Simulation summary

At the r2SCAN on HSE06 geometries level, a pair made of substitutional N on the O site and substitutional Sr on the Zr site in m-ZrO2 (charge +2, spin 1/2, on the O site with 3 Zr at a mean 2.09 Å, about C1 symmetry, nucleus: Zr with 7 O at 2.01 to 2.35 Å, 3.15 Å from the atom with the most spin) (remark: the isotropic part lacks core polarization; in a test radical the isotropic part was over 25% off the all-electron value) shows a ⁹¹Zr dipolar hyperfine term T (A∥ = a_iso + 2T) of -2.30 MHz.

At the PBEsol on HSE06 geometries level, substitutional Y on the Hf site in ZrHfO4 in Pc (polar orthorhombic phase, Hf and Zr in alternate (001) planes, charge 0, spin 1/2, about C1 symmetry, nucleus: Zr with 7 O at 2.05 to 2.23 Å, 3.16 Å from the atom with the most spin) (remark: a lower, rearranged state exists; the defect's images may have set the spin's place; the isotropic part lacks core polarization) shows a ⁹¹Zr dipolar hyperfine term T (A∥ = a_iso + 2T) of -0.43 MHz.